According to r2SCAN, a V₅Ti(201) slab (space group C2/m, monoclinic) has a specific surface energy of 2.34 J m⁻².

According to r2SCAN, a Sc₂TeSe₂(010) slab (space group C2/m, monoclinic) has a specific surface energy of 0.49 J m⁻².

According to r2SCAN, a MoVTa(101) slab (space group Imma, orthorhombic) has a specific surface energy of 3.30 J m⁻².

According to r2SCAN, a Cr₆O₁₁(011̄) slab (space group P1̄, triclinic) has a specific surface energy of 1.45 J m⁻².